{"compound": "Au1 Mg2 Zn3", "space_group": "No. 166", "method": "HSE", "V/N [Å3/atom]": 17.0}